wurtzite AlN (P6₃mc, No. 186), S_{N}–Be_{Al} center, charge +1, spin 1/2, about Cs symmetry, nucleus: Be with 2 N at 1.63 Å and 1 S at 2.04 Å, part of the defect, 2.5 Å from the atom with the most spin by DFT-HSE06 -> isotropic ⁹Be hyperfine coupling a 1.74 MHz, axial ⁹Be hyperfine coupling b (A∥ = a + 2b) -0.67 MHz, quadrupole coupling eQVzz/h of ⁹Be -2.16 MHz, field-gradient asymmetry η 0.75, net spin on the atom (in its Voronoi cell) 0.011 electrons, net s spin on the atom (in its PAW sphere) -0.001 electrons
adlayer of MeCp on Al-terminated D023-ZrAl3(110), supercell area of 2.45 nm² by rev-vdW-DF2 -> work function (2.9 per nm²) 3.79 eV, mean Bader charge per adsorbate (2.9 per nm²) -0.80 e, work function (4.1 per nm²) 3.98 eV, mean Bader charge per adsorbate (4.1 per nm²) -0.73 e, work function (4.5 per nm²) 3.67 eV, mean Bader charge per adsorbate (4.5 per nm²) -0.79 e
Si₄O₅N₂ on (001) silicon, Si dangling bond (backed by three Si, a centre of the Pb family) near the interface, 0.9 Å into the Si from interface 1, total charge -1, reaction: Si-H → bare Si + H in a nearby bond by HISS (remark: one path at one site in one model; an end point may not be fully relaxed; the path dips below its end; the products have a lower arrangement; the same calculation in HSE06 missed its lab check) -> energy of the final state relative to the neutral passivated site alone and an electron at the conduction edge of Si 2.61 eV
amorphous Al2O3 between Mo(110) electrodes with 6.2 more O per nm², N on O's site (1.0 Å outside the electrode's outer plane; nearest its centre are N at 0.0 Å, Al at 1.9 Å and Mo at 2.0 Å) in a stack by PBEsol on r2SCAN geometries (remark: atoms' shifts narrowly missed their lab check; one small model of the interface; the stack has a lower, rebuilt form; includes a wider rearrangement of the stack; atoms move off their sites) -> initial-state Al 2p binding-energy shift caused by the defect (one atom 1.9 Å from the defect's centre) -0.52 eV, initial-state Mo 3d binding-energy shift caused by the defect (one atom 2.0 Å from the defect's centre, the 3rd highest in value of 3 sorts there) -0.19 eV, initial-state Mo 3d binding-energy shift caused by the defect (one atom 2.0 Å from the defect's centre, the 2nd highest in value of 3 sorts there) -0.06 eV, initial-state Mo 3d binding-energy shift caused by the defect (one atom 2.0 Å from the defect's centre, the highest in value of 3 sorts there) 0.22 eV, initial-state O 1s binding-energy shift caused by the defect (one atom 2.5 Å from the defect's centre) -0.19 eV, initial-state O 1s binding-energy shift caused by the defect (one atom 2.6 Å from the defect's centre, the lower in value of 2 sorts there) -0.39 eV